Formula; Case; Method; Remark; Result
β-Si3N4 (0001) with surface densities of 6.0 nm⁻² for NH2 and 6.0 nm⁻² for NH; Si atom (bonded to 3 Cl and Si, and to N of the surface) of intact adsorbed Si2Cl6, at a coverage of 0.67/nm²; r2SCAN+rVV10; -; "minimum Si–Cl bond length 2.08 angstrom; length of the longest silicon–chlorine bond 2.28 angstrom; bond distance R(Si–Si) 2.37 angstrom; length of the Si-N bond to the substrate 1.83 angstrom; height relative to the topmost heavy atom of the surface before adsorption 1.7 angstrom"
TiSi2(001) (Strukturbericht C54, clean surface); Si atom (bonded to 3 Cl and Si) of intact adsorbed Si2Cl6, at a coverage of 0.64/nm²; r2SCAN+rVV10; "the thin slab distorts; the surface is metastable, as it has a lower form; partly dissociated, with a bond stretched by over 18%; at best metastable, as a reacted form is lower; a bond of the surface opens"; "minimum Si–Cl bond length 2.05 angstrom; length of the longest silicon–chlorine bond 2.17 angstrom; bond distance R(Si–Si) 2.44 angstrom; height relative to the topmost heavy atom of the surface before adsorption 3.3 angstrom"
InGaZnO4 (amorphous, 6.9 surface OH per nm²); Si atom (bonded to 4 Cl, and to 2 O of the surface) of intact adsorbed SiCl4, at a coverage of 0.86/nm²; r2SCAN+rVV10; "one small patch, and a learned potential made the glass; the surface is metastable, as it has a lower form; at best metastable, as a reacted form is lower"; "minimum Si–Cl bond length 2.14 angstrom; length of the longest silicon–chlorine bond 2.33 angstrom; smallest r(Si–O) to a substrate atom 1.77 angstrom; Si-O bond length to surface (max) 1.83 angstrom; height relative to the topmost heavy atom of the surface before adsorption -0.2 angstrom"